Computed values

RPA@PBEsol//r2SCAN+rVV10 predicts that SiCl4 adsorbed on Si-CH3-terminated a-SiO2 (4.1 Si-CH3 nm⁻²) (molecular adsorption, coverage 0.69 nm⁻²) (remark: not checked against measurements; one small patch, and a learned potential made the glass; at best metastable, as a reacted form is lower in r2SCAN+rVV10) has an adsorption energy (negative if bound) of -0.31 eV. RPA+rSE@PBEsol//r2SCAN+rVV10 gives ZrCl4 on a Si(100)-(2×1) slab whose dimer atoms each carry one H (molecular adsorption, coverage 0.85 nm⁻²) (remark: not checked against measurements) an adsorption energy (negative if bound) of -0.56 eV. rev-vdW-DF2//r2SCAN+rVV10 predicts that AlMe3 adsorbed on fluorinated monoclinic HfO2(-111), with 18.3 F per nm² (molecular adsorption, coverage 0.76 nm⁻²) (remark: not checked against measurements; partly dissociated, with a bond stretched by over 18%; counts from the monomer, though the vapour can be largely dimers; the surface is metastable, as it has a lower form; at best metastable, as a reacted form is lower in r2SCAN+rVV10; a bond of the surface opens) has an adsorption energy (negative if bound) of -0.63 eV. RPBE-D3//r2SCAN+rVV10 gives Et2O adsorbed on hydroxylated α-Al2O3(0001), with 15.3 bridging OH per nm² (molecular adsorption, coverage 0.73 nm⁻²) (remark: not checked against measurements) an adsorption energy (negative if bound) of -0.69 eV.